Simulation summary

At the HSE06, with the vacuum from r2SCAN+rVV10 level, a (01-1)-oriented surface of GaAlAs<sub>2</sub>O<sub>8</sub> (space group #2) shows a HSE06 electron affinity of the most stable surface of 5.46 eV.